{"formula": "Pb2BiTaO6 (lead bismuth tantalum oxide)", "sg": "P4/mmm, No. 123", "xc": "SevenNet-0 (machine-learned potential)", "wavenumber of the lowest-lying optical phonon at the Brillouin zone centre (negative if imaginary) [cm⁻¹]": -249.1}